Computed values

Q: What does transition-state theory on optB88-vdW//r²SCAN+rVV10 give for the reaction Ru(tmm)(CO)3 → Ru(tmm)(CO)2* + CO* (Ru(tmm)(CO)3 = tricarbonyl(trimethylenemethane)ruthenium) at a full inhibitor layer of 1-hexyne (bound by BuCCH → C6H9* + ½ H2; 5.6 per nm²), less one molecule per cell, on clean (100) surface of TiN (surface cell area 1.78 nm², p = 10 Pa) (remark: not checked against measurements; a higher saddle may lie on the way; no saddle was found; the product can fall back, so it assumes a further step that takes 1 s; the products lie above the transition state; with estimated vibrations)?
A: The log10 of the net rate per site in s⁻¹ at 150 °C, for this reaction in the absence of competing ones is -11.4, the log10 of the net rate per site in s⁻¹ at 250 °C, for this reaction in the absence of competing ones is -11.8 and the log10 of the net rate per site in s⁻¹ at 350 °C, for this reaction in the absence of competing ones is -12.1.

Task: estimate the transition-state theory on optB88-vdW//r²SCAN+rVV10 result for the reaction N-H* + Hf(NMe2)4 → N-Hf(NMe2)3* + HNMe2 (Hf(NMe2)4 = tetrakis(dimethylamido)hafnium) on Si3N4 (amorphous, 4.3 F and 4.3 NH per nm² of surface) (surface cell area 1.16 nm², p = 10 Pa) (remark: r2SCAN+rVV10 missed its lab check on sticking probabilities; crowded by its periodic images; its edge-sharing tetrahedra may be unusually reactive; one patch of a glass that a learned potential made; the slab has a lower form; with estimated vibrations).
Answer: log10 of the net rate per site in s⁻¹ at 150 °C, for this reaction in the absence of competing ones 3.8, log10 of the net rate per site in s⁻¹ at 250 °C, for this reaction in the absence of competing ones 2.1, log10 of the net rate per site in s⁻¹ at 350 °C, for this reaction in the absence of competing ones 0.8 and log10 of the net rate per site in s⁻¹ at 450 °C, for this reaction in the absence of competing ones -0.1